Simulation summary

The (110) surface of CoPt5Ni4 in P4/mmm (5.7 Å film) was studied in DFT-PBEsol, where its DOS near EF (about ±0.2 eV) equals 1.584 states/eV per atom, its spin polarization around the Fermi energy equals -43.19 % and its max. atomic spin moment ms equals 2.089 μ_B.
A Ni_{Al} center (6-fold site) in andalusite (Al2SiO5) (site fraction 1/8) was studied in DFT-HSE06, where its length of lattice vector a equals 7.822 Å, its unit-cell parameter b equals 7.916 Å, its c equals 5.556 Å, its average distance from the impurity site to the 6 nearest atoms equals 1.976 Å and its relative change in volume per atom equals 0.655 %.
Au2Nb in #191 was studied in rev-vdW-DF2, where its calculated band gap equals 0.00 eV.
ZrTi2In5 in I4/mmm was studied in DFT-r2SCAN, where its DOS near EF (about ±0.2 eV) equals 0.475 states/eV per atom.
Within HISS, a (100)-oriented film of barium thioaluminate (slab thickness of about 8 Å, indexed in the ordered cell, S atoms nearest the surface replaced with O) is found to have a calculated lowest direct band-gap energy E_dir of 4.755 eV.
Within DFT-r2SCAN, a Mn_{Nb} center in NbTa4TiC6 in #25 (site fraction 1/4) is found to have a length of lattice vector a of 3.140 Å, a unit-cell parameter b of 4.436 Å, a c of 9.424 Å, an average distance from the impurity site to the 6 nearest atoms of 2.211 Å and a relative change in volume per atom of -0.391 %.
Within DFT-HSE06, a (100)-oriented surface of Cu2SrAs2 in #129 (d_slab = 6.4 Å) is found to have a DOS near EF (about ±0.2 eV) of 0.341 states/eV per atom.
Within DFT (LDA), Cd4SSe2Te in #38 is found to have a calculated gap between the highest occupied and lowest unoccupied levels of 0.026 eV.